{"formula": "3C-SiC", "sg": "F4̄3m, cubic", "case": "defect pair of a P-on-Si substitution and a vacant C site, 3C polytype, charge 0, spin 1/2, about Cs symmetry, nucleus: C with 4 Si at 1.87 to 1.88 Å, 1.87 Å from the atom with the most spin", "xc": "PBEsol on HSE06 geometries", "remark": "another electronic state than HSE06's", "A_iso(¹³C) [MHz]": 35.4, "¹³C anisotropic hyperfine parameter b (A∥ = a + 2b) [MHz]": 1.11, "Voronoi atomic spin population ρ [electrons]": 0.019}
{"formula": "cubic diamond (C)", "case": "Mo at a substitutional site, charge 0, spin 1, about Td symmetry, nucleus: C with 4 C at 1.53 to 1.55 Å, 4.38 Å from the atom with the most spin, mean of 12 alike", "xc": "r2SCAN on HSE06 geometries", "remark": "in a test radical the isotropic part was over 25% off the all-electron value", "A_iso(¹³C) [MHz]": 0.73, "¹³C anisotropic hyperfine parameter b (A∥ = a + 2b) [MHz]": 0.22}